Simulation summary

With HSE, we obtain for BaPbLaFeO₆ [P1, #1] a volume of 13.8 Å³ per atom.